Calculated properties

reaction Ni(CH2CHCH2)(Cp)* → Ni(cyclo[CCHCHCHCH])(CH2CHCH2)* + H* on Al/Ni-terminated NiAl(110) precovered with 0.6 Ni(Cp) per nm², 1.64 nm² cell
functional: r2SCAN+rVV10//rev-vdW-DF2
remark: the same calculation in rev-vdW-DF2 missed its lab check on clean surfaces' barriers; DFT didn't follow the whole path
forward barrier Ea,fwd, referenced to the adsorbed reactant: 0.80 eV
reverse barrier referenced to the products adsorbed separately: 1.81 eV
transition-state energy relative to the gas-phase reactant: 0.03 eV

c-C5H5(a) → c-[CCHCHCHCH](a) + H(a) on Ru(101̄5)
functional: optB88-vdW//rev-vdW-DF2
remark: the same calculation in rev-vdW-DF2 missed its lab check
forward barrier Ea,fwd, referenced to the adsorbed reactant: 0.54 eV

the reaction CH4* → CH3* + H* on Mo(110) precovered with 5.3 CH3 per nm², 1.12 nm² cell
functional: r2SCAN+rVV10//rev-vdW-DF2
remark: the same calculation in rev-vdW-DF2 missed its lab check on clean surfaces' barriers; the barrier may be too high, as the path starts above the reactants' lowest state
forward barrier Ea,fwd, referenced to the adsorbed reactant: 1.12 eV
reverse barrier referenced to the products adsorbed separately: 1.17 eV
transition-state energy relative to the gas-phase reactant: 0.96 eV
change in transition-state energy from the clean surface, with both energies relative to the gas: 0.47 eV

loss of one Cl atom from adsorbed AlHCl₂ to the surface, forming AlHCl* and Cl*, on Al-terminated CuAl₂(001) (θ phase)
functional: r2SCAN+rVV10//rev-vdW-DF2
remark: the same calculation in rev-vdW-DF2 missed its lab check
forward barrier Ea,fwd, referenced to the adsorbed reactant: 0.38 eV
transition-state energy relative to the gas-phase reactant: -1.53 eV

the reaction CH4* → CH3* + H* on Rh(111) precovered with 4.0 CHC per nm², 1.01 nm² cell
functional: r2SCAN+rVV10//rev-vdW-DF2
remark: the same calculation in rev-vdW-DF2 missed its lab check on clean surfaces' barriers; the surface itself rearranges; the layer rearranges into a lower form than its reference; the slab's lower magnetic state isn't used
forward barrier Ea,fwd, referenced to the adsorbed reactant: 0.72 eV
reverse barrier referenced to the products adsorbed separately: 0.64 eV
transition-state energy relative to the gas-phase reactant: 0.45 eV
change in transition-state energy from the clean surface, with both energies relative to the gas: 0.08 eV

the reaction CH3CH(CH3)OH* → CH3CH(CH3)O* + H* on Al-terminated Al3Ti(110)
functional: RPBE//rev-vdW-DF2
forward barrier Ea,fwd, referenced to the adsorbed reactant: 0.70 eV
transition-state energy relative to the gas-phase reactant: 0.47 eV

the reaction Mo(NH2)(OH)* → Mo(H2O)(NH)* on Mo/N-terminated β-Mo2N(001)
functional: r2SCAN+rVV10//rev-vdW-DF2
remark: the same calculation in rev-vdW-DF2 missed its lab check; the program warned about an electronic state
forward barrier Ea,fwd, referenced to the adsorbed reactant: 2.06 eV

surface decomposition of SiH₃CH₃* to SiH₂CH₃* + H* on the Si termination of CoSi₂(111)
functional: rev-vdW-DF2
remark: this method missed its lab check
forward barrier Ea,fwd, referenced to the adsorbed reactant: 0.40 eV
transition-state energy relative to the gas-phase reactant: 0.12 eV

dissociation of adsorbed C₂H₄ into adsorbed CH₂CH and adsorbed H on the Ru/Si-terminated (110) surface of CsCl-type RuSi
functional: RPBE//rev-vdW-DF2
forward barrier Ea,fwd, referenced to the adsorbed reactant: 1.05 eV
transition-state energy relative to the gas-phase reactant: 0.76 eV

reaction Si(CH3)(OC(CH3)(CHC(CH3)(O)))* → acac* + SiCH3* on Ir(111), acac: acetylacetonate
functional: r2SCAN+rVV10//rev-vdW-DF2
remark: the same calculation in rev-vdW-DF2 missed its lab check
forward barrier Ea,fwd, referenced to the adsorbed reactant: 0.64 eV

SiBr₂N(CH₃)₂(ads) → SiBrN(CH₃)₂(ads) + Br(ads) on hexagonal MoSi₂(101̄1) (Si termination)
functional: RPBE//rev-vdW-DF2
forward barrier Ea,fwd, referenced to the adsorbed reactant: 0.18 eV

reaction TaH2Cp2* → TaHCp2* + H* on Si-terminated TaSi2(10-12)
functional: rev-vdW-DF2
remark: this method missed its lab check; the barrier may be too low, as DFT didn't follow the whole path; the barrier may be far too high, as the path may not begin at the reactant's lowest pose
forward barrier Ea,fwd, referenced to the adsorbed reactant: 0.84 eV